Simulation summary

[a dielectric-dependent hybrid+SOC] NaTaO3/LaAlO3 on NaTaO3(001) (remark: this method failed a lab check: barrier for electrons): electron barrier from the first layer into the second = 1.320 eV
[r²SCAN+rVV10] hexagonal MgB₂(101̄1) grown on cubic ZnTe(110) (remark: this method failed a lab check: work of separation): work of separation = 0.99 J/m²
[r²SCAN+rVV10] cubic FeCo(110) grown on rhombohedral IrF₃(101̄4) (remark: this method failed a lab check: work of separation): work of separation = 3.34 J/m²
[HSE06+SOC] junction between In₀.₁₂₅Al₀.₀₆₂₅Ga₀.₈₁₂₅As₀.₅₆₂₅P₀.₃₇₅Sb₀.₀₆₂₅ and AlAs (substrate: GaAs(001)): electron barrier from the first layer into the second = -0.026 eV, hole barrier from the first layer into the second = 0.550 eV, theoretical first layer's gap = 1.448 eV, theoretical second layer's gap = 1.971 eV